Task: estimate the PBE result for a sheet of GeBiSbTe4.
Answer: lattice parameter a 4.308 Å, mean nearest-neighbor separation 3.010 Å and vertical height h between the lowest and highest atoms 11.25 Å

Task: estimate the SevenNet-l3i5 (machine-learned potential) result for monoclinic Ag3AuSn4 [P2/m, #10] (remark: without LO-TO splitting).
Answer: highest optical phonon frequency at Γ 152 cm^-1

Q: What does PET-OMAD-S (machine-learned potential) give for rhombohedral ordered Si0.5Ge0.2Sn0.3 [R3m, #160] (-4.5% biaxial strain in the (0001) plane)?
A: The mean atomic volume is 23.3 Å³/atom.

Q: What does LDA give for a 2D sheet of AgF2?
A: The density of states N(E) averaged over approximately E_F ± 0.4 eV is 0.681 states/eV per atom.

Q: What does PBEsol give for cubic CuMg [Pm-3m, #221] (+0.75% shear strain between [001] and [110])?
A: The lowest Γ-point phonon frequency excluding acoustic modes (imaginary reported as negative) is 240.4 cm^-1.

Q: What does PBE give for orthorhombic Ba2O6SnTi [Pmm2, #25] (-1.2% biaxial strain in the (100) plane)?
A: The mean atomic volume is 13.9 Å³/atom.

Task: estimate the r²SCAN+rVV10 result for a 2D sheet of ordered WSe1.5S0.5 (+2% biaxial strain in its plane) (remark: doubtful).
Answer: harmonic average of the effective mass of holes over crystal directions 2.204 mₑ

Task: estimate the vdW-DF result for trigonal NbS2Se6W3 [P3m1, #156] (+3.6% biaxial strain in the (0001) plane, other dimensions held).
Answer: density of states N(E) averaged over approximately E_F ± 0.4 eV 0.231 states/eV per atom